Calculated properties

Compound & Symmetry & System & Functional & Remark & Result \\
\hline
MgO & - & P at the Mg position, dopant-favourable growth limit, (Δμ_P, Δμ_Mg) = (0, -2.1) eV with respect to the elements & r2SCAN with HSE06 band edges & an unsure finite-size correction; not checked against measurements & formation energy E$_{f}$ of the defect with charge +3 for a Fermi level at the top of the valence band -5.99 eV; energy of defect formation with the Fermi level at the gap centre 3.82 eV \\
cubic BAs & #216 & P at the B position, dopant-favourable growth limit, (Δμ_P, Δμ_B) = (-0.82, -0.24) eV with respect to the elements & r2SCAN with HSE06 band edges & the defect may not keep this charge in a larger cell; not checked against measurements & formation energy E$_{f}$ of the defect with charge -1 for a Fermi level at the top of the valence band 6.80 eV \\